Calculations on the ligand transfer O* + TiF4 → O-TiF3* + F*, which hands F to a top In atom (originally bonded to 5 O) on clean bixbyite In₂O₃(111) (in-plane supercell area: 1.78 nm2) with transition-state theory on rev-vdW-DF2//r²SCAN+rVV10 (remark: not checked against measurements; a higher saddle may lie on the way; the ligand ends on another atom) yield a log10 of the kinetic constant in s⁻¹ for the adsorbed molecule passing over the barrier at 150 °C of 9.7, a log10 of the kinetic constant in s⁻¹ for the adsorbed molecule passing over the barrier at 250 °C of 10.5 and a log10 of the kinetic constant in s⁻¹ for the adsorbed molecule passing over the barrier at 350 °C of 11.0.